First-principles data

## neutral Mo atom interacting with a neutral Pb atom in vacuum, lowest electronic state found, relative to the separated-atom limit
scalar-relativistic ωB97M-V results
remark: not checked against measurements
interaction energy (0.4 Å apart): 7850.8 eV
interaction energy (0.45 Å apart): 5485.6 eV
interaction energy (0.5 Å apart): 3935.1 eV
interaction energy (0.6 Å apart): 2176.7 eV
interaction energy (0.7 Å apart): 1271.4 eV
interaction energy (0.8 Å apart): 756.3 eV

## gaseous AlMe2(Me-amd), name: (N,N'-dimethylacetamidinato)dimethylaluminium
ωB97M-V//ωB97X-D3(BJ) results
remark: the ion is at best metastable
C 2p share of the extra electron's orbital in the relaxed anion: 41 %
N 2p share of the extra electron's orbital in the relaxed anion: 25 %
H 1s share of the extra electron's orbital in the relaxed anion: 12 %
C 2s share of the extra electron's orbital in the relaxed anion: 6 %
Al 3p share of the extra electron's orbital in the relaxed anion: 5 %
share of the extra electron's orbital in the relaxed anion that lies outside the free atoms' occupied shells: 11 %

## [In(C4H4O6)(H2O)4]+ in water, octahedral, singlet, ligand bound by 1 alcohol O and 1 carboxyl O, protonated at alcohol O and carboxyl O; ligand, in any protonation state: L-tartrate
ωB97M-V/SMD//B3LYP-D4 with no outer waters results
intrinsic atomic orbital charge on In: 1.66 e
intrinsic atomic orbital charge on the L-tartrate ligand: -1.33 e
mean intrinsic atomic orbital charge per water ligand: 0.17 e
intrinsic atomic orbital charge on the most positive H: 0.447 e

## a Ga dangling bond (backed by three N) near the interface of Si3N4 on the polar faces of GaN, 0.6 Å into the GaN from interface 1, the Ga face, (0001), of GaN against Si3N4, total charge 0, reaction: Ga-H → bare Ga + H on a nearby anion
HISS + transition-state theory with a kT/h prefactor results
remark: one path at one site in one model; not checked against measurements
log10 of the zero-point-corrected forward rate per second (at 125 °C): -11.1
log10 of the zero-point-corrected forward rate per second (at 400 °C): -1.1
log10 of the zero-point-corrected reverse rate per second (at 125 °C): 9.6
log10 of the zero-point-corrected reverse rate per second (at 400 °C): 11.2

## gaseous IrH(CO), name: carbonylhydridoiridium
ωB97M-V//ωB97X-D3(BJ) results
Ir 5d share of the orbital emptied by vertical ionization: 74 %
Ir 6s share of the orbital emptied by vertical ionization: 24 %
root-mean-square radius of the orbital emptied by vertical ionization: 1.3 Å

## two-step (AB) thermal ALD of Mo on single-crystal Mo(110), A = Mo(CH2CHCHCH2)3, B = HCHO, doses: 10 Pa for 2 s then 100 Pa for 10 s, with 5 s purges
a mean-field microkinetic model on optB88-vdW//rev-vdW-DF2 (worse than guessing on published processes) results
remark: this model missed its lab check; the precursor already loosens a ligand as it lands; the model has no sink for the precursor's carbon, so any that stays limits growth; saturation is unsure, as dense layers rebuild the surface; no growth of Mo, with solid C favoured; that may be false, as this functional puts deposition too far uphill
net Mo growth per cycle (100 °C): 0.00 atoms/nm²
net Mo growth per cycle (200 °C): 0.00 atoms/nm²
net Mo growth per cycle (400 °C): 0.00 atoms/nm²

## Y,V-codoped polar orthorhombic ZrO2 (Pca2₁) with 3.12% Y and 3.12% V on the cation sites, fully relaxed, single Zr30YVO64 SQS
r2SCAN+rVV10 results
effective coordination number of O: 3.3
mean bond length of O: 2.127 Å

## non-crystalline In2O3, In atom (bonded to 5 O; to 6 O without the defect; 2.58 Å from the defect) at an O vacancy holding two H (charge +2; as one H on metal and a hydroxyl; the missing O was bonded to 4 In; nearest metals In at 2.1 Å, In at 2.5 Å, In at 2.8 Å, In at 2.9 Å and In at 3.5 Å)
HSE06 on r2SCAN geometries results
remark: such values missed their lab check, which had only other elements; a learned potential made the glass
quadrupole coupling C_Q of ¹¹⁵In: 123 MHz

## gas-phase dissociation ZrEtCl3⁻ → ZrCl3⁻ + C2H5
ωB97M-V//ωB97X-D3(BJ) results
remark: not checked against measurements; a ground state's spin is unsure
dissociation energy at 0 K: 2.62 eV

## GeCl2(OH)–OGeH3 molecule in water, before the bond indicated by the dash is attacked
ωB97M-V/SMD//B3LYP-D4 results
Ge-O Wiberg bond order (bond to the leaving group): 0.85
intrinsic atomic orbital charge on the central Ge: 1.45 e
intrinsic atomic orbital charge on the leaving O: -0.92 e
HOMO energy: -11.088 eV
LUMO energy (may be a diffuse state): 0.203 eV

## the reaction MoO2Br2(g) + 5 SiH2I2(g) → MoSi2(s) + SiBr2(g) + 2 SiO(g) + 5 H2(g) + 10 I(g)
ωB97M(2) with measured sublimation enthalpies and rev-vdW-DF2's formation energy of the solid results
remark: the same calculation in ωB97M-V missed its lab check
reaction enthalpy at 298 K: 18.34 eV

## P42/nmc Hf0.5Zr0.5O2 containing 6.25 cation% Al, 3.12 cation% Si and compensating vacancies on 1.56% of O sites, fully relaxed, single Zr15Hf14Al2SiO63 SQS
r2SCAN+rVV10 results
remark: not checked against measurements; the tetragonal cell is distorted, and is tetragonal only on average
calculated band gap (counting any defect levels): 4.45 eV

## Ga dangling bond with two As and one O back-bond near the Al2O3/Ga-terminated GaAs(001) interface, 0.7 Å into the GaAs from interface 1, its upper cation-terminated (001) face against Al2O3
HSE06 hybrid DFT results
remark: one site in one model; a metastable level; this method failed its lab check on Si and SiC
transition level above valence band of amorphous Al2O3 (0/-1): 3.88 eV
transition level below conduction band of amorphous Al2O3 (0/-1): 1.56 eV

## Si, substitutional aluminum dopant paired with hydrogen at an interstitial site, charge 0, Cs symmetry, local vibrational mode: the highest of 2, mainly a stretch of Si-H
RPBE at r2SCAN's lattice results
remark: rough, as the stretch pulls hard on its neighbours
harmonic wavenumber (64-site cell, one k-point): 2038 cm-1

## Ru2P in Pnma, No. 62, crystal structure from r2SCAN, cell edges b, a, c in order of increasing length
LAK results
ballistic conductance per area (across the (111) plane): 0.320 ×10¹⁵ S/m²

## CoSn-type NiIn, r²SCAN geometry
PBEsol + Boltzmann transport with a constant relaxation time results
remark: the same calculation in r2SCAN missed its lab check on Hall coefficients for a constant mean free path; so anisotropic that a polycrystal's value can lie far from the mean
ordinary weak-field Hall coefficient at 295 K (negative if electron-like) (field along a): 1.84 ×10⁻¹⁰ m³/C
ordinary weak-field Hall coefficient at 295 K (negative if electron-like) (field along c): -5.38 ×10⁻¹⁰ m³/C
ordinary weak-field Hall coefficient at 295 K (negative if electron-like) (averaged over directions): -0.571 ×10⁻¹⁰ m³/C

## CH3NCH2* → CH3NCH* + H* on the Si-terminated Mo3Si(110) surface
r2SCAN+rVV10//rev-vdW-DF2 results
remark: the same calculation in rev-vdW-DF2 missed its lab check
activation barrier from the adsorbed reactant: 0.82 eV
energy of the transition state relative to the gas-phase reactant: -0.92 eV

## perovskite LaPdO3, structure optimized with r2SCAN, axes chosen so that b > a > c
DFT (PBEsol) results
ballistic conductance per area (across the (001) plane): 0.480 ×10¹⁵ S/m²
ballistic conductance per area (across the (100) plane): 0.508 ×10¹⁵ S/m²
ballistic conductance per area (across the (010) plane): 0.218 ×10¹⁵ S/m²
ballistic conductance per area (across the (110) plane): 0.422 ×10¹⁵ S/m²
ballistic conductance per area (across the (101) plane): 0.422 ×10¹⁵ S/m²
ballistic conductance per area (across the (011) plane): 0.403 ×10¹⁵ S/m²

## a-In-Ga-O (cation ratio In:Ga = 1:2), In atom (neighbours O at 2.05, 2.09, 2.10, 2.13 and 2.54 Å; nearest metal Ga at 3.08 Å; 5.06 Å from the defect) at an O vacancy (charge +1; the missing O was bonded to 3 Ga; nearest metals Ga at 2.0 Å, Ga at 2.1 Å, Ga at 2.4 Å, Ga at 2.8 Å and Ga at 3.3 Å)
HSE06 on r2SCAN geometries results
remark: a learned potential made the glass; this form is never the stable one in HSE06
net s spin on the atom (in its PAW sphere): 0.008 electrons
net p spin on the atom (in its PAW sphere): 0.004 electrons
net d spin on the atom (in its PAW sphere): 0.001 electrons

## cyclo[CH2CHCHCHCHCH] adsorbed on Ru(10-15)
r2SCAN+rVV10//rev-vdW-DF2 results
remark: the same calculation in rev-vdW-DF2 missed its lab check
formation energy (against CH4(g) and H2(g)): 4.22 eV

## TS for the gas-phase reaction of MoOCl4 with SiH(OSiH3)3 to give MoH(O)Cl3 and SiCl(OSiH3)3, singlet path; second reactant: a molecular model of a hydride; surface modeled: silica
ωB97X-D3(BJ) results
Mo-Cl distance (breaking bond): 2.58 Å
Mo-Cl Mayer bond order (breaking bond): 0.56
Si-H distance (breaking bond): 1.64 Å
Si-H Mayer bond order (breaking bond): 0.37
Mo-H distance (forming bond): 1.77 Å
Mo-H Mayer bond order (forming bond): 0.49

## aqueous [TiF5(H2O)]⁻, octahedral, singlet
B3LYP-D4/C-PCM with no outer waters results
shortest bond length from Ti to F: 1.814 Å
longest bond length from Ti to F: 1.860 Å
bond length from Ti to water: 2.244 Å

## electron-attachment-induced fragmentation of vapor-phase OCH3 into CH3⁻ and neutral O, parent molecule: methoxy radical
PBE0-D3(BJ)//ωB97X-D3(BJ) results
remark: not checked against measurements
thermochemical threshold energy at 0 K: 4.00 eV

## gas-phase unimolecular decomposition of the IrH2F cation to IrHF + H⁺
ωB97M-V//ωB97X-D3(BJ) results
remark: not checked against measurements; a ground state's spin is unsure
dissociation energy at 0 K: 7.06 eV

## an SnS-type monolayer of SnTe, at +4% biaxial strain, uniform polarization reversal at fixed lattice, s is the path length over all atoms
r2SCAN+rVV10 results
remark: not checked against measurements
energy relative to the start at s = 0.11 Å: 8.7 meV per 4-atom cell
energy relative to the start at s = 0.24 Å: 27.7 meV per 4-atom cell
energy relative to the start at s = 0.39 Å: 37.5 meV per 4-atom cell
energy relative to the start at s = 0.47 Å: 36.3 meV per 4-atom cell
energy relative to the start at s = 0.58 Å: 33.8 meV per 4-atom cell

## NiSi2 film grown by thermal ALD from successive Ni(CO)4, Si2Cl6 and H2 exposures, in that order, on Si-terminated NiSi2(111), doses: 10 Pa for 2 s then 100 Pa for 10 s then 100 Pa for 10 s, with 5 s purges
a mean-field microkinetic model on rev-vdW-DF2 (worse than guessing on published processes) results
remark: this model missed its lab check; growth from the precursor alone may be false; the model has no sink for the precursor's carbon, so any that stays limits growth; saturation is unsure, as dense layers rebuild the surface; no growth of NiSi2; that may be false, as this functional puts deposition too far uphill; not yet steady
net Ni growth per cycle (200 °C): 0.022 atoms/nm²
net Si growth per cycle (200 °C): 0.00 atoms/nm²

## the gas-phase dissociative electron attachment e⁻ + SnH2(vinyl) → SnH2 + C2H3⁻
B2GP-PLYP-D3(BJ)//ωB97X-D3(BJ) results
remark: not checked against measurements
thermochemical threshold energy at 0 K: 1.48 eV

## gas-phase dissociative ionization e⁻ + MoCp → Mo + Cp⁺ + 2 e⁻
r2SCAN-D4//ωB97X-D3(BJ) results
remark: not checked against measurements
thermochemical threshold energy at 0 K: 10.29 eV

## amorphous SiCN:H dielectric whose H atomic fraction is 39% (represented by Si36N22C28H54), reaction Si-CH3 + HCl → Si-Cl + CH4 of one molecule with one Si-CH3 bond, at a representative 1.87 Å Si–C bond, with the attacked Si coordinated by 4 C, and the leaving C by 3 H and 1 Si at 111°, 111° and 112° to that bond
PBE0-D3(BJ) on r2SCAN+rVV10 geometries results
remark: the glass is a bond-switching model; a higher saddle may lie on the way
calculated gap of the cell at Γ (at the transition state): 5.37 eV

## magnesium replacing aluminum paired with a vacancy of nitrogen at the 180-degree domain wall on (10-10) in wurtzite AlN, IDB*, zigzag orientation, q = +2, defect components at r1 = (0.333, 0.667, 0) and r2 = (-0.333, 0.333, 0) (non-polar parent cell), wall cross-section 93 Å² per defect
PBEsol on r2SCAN+rVV10 geometries results
remark: not checked against measurements; uncorrected for its images' field, which can attract the wall
binding energy to the wall (positive if they attract): 0.565 eV
size of its energy difference between the two domains: 0.000 eV

## amorphous InGaZnO4 with a low mass density of 5.24 g cm⁻³, O atom (bonded to 2 In and 2 Zn; 3.53 Å from the defect) at interstitial H (charge +1; as a hydroxyl; nearest metals Zn at 2.5 Å, Zn at 2.6 Å, Zn at 2.6 Å, In at 2.7 Å and In at 3.2 Å)
r2SCAN meta-GGA results
remark: not checked against measurements; a learned potential made the glass; includes a lasting rearrangement of the glass; without the cell's charged background, about 0.2 eV higher per unit of positive charge; with the core hole its sign may differ
initial-state O 1s binding-energy shift (relative to its element's mean in the defect-free film): 0.11 eV
initial-state O 1s binding-energy shift (relative to the same atom without the defect): 0.12 eV

## one Rh adatom on free-standing monolayer 1T-PtSe2 with one Pt vacancy, deposited from above, final relaxed position
r2SCAN+rVV10 results
Bader charge of Rh: 0.26 e
Hirshfeld moment of Rh: 1.06 μB
net spin moment: 1 μB
shortest Rh-Se distance: 2.36 Å